{"compound": "SnAsBr", "space_group": "P-3m1", "method": "r2SCAN+rVV10", "mean atomic volume [Å^3/atom]": 31.7}